Q: What does r²SCAN give for PdPtZn [Pm]?
A: The resistivity–mean free path product along the worst axis is 15.7 ×10⁻¹⁶ Ω m².

Q: What does r²SCAN+rVV10 give for BaPtSb2 [Cmcm]?
A: The resistivity–mean free path product along the worst axis is 59.3 ×10⁻¹⁶ Ω m².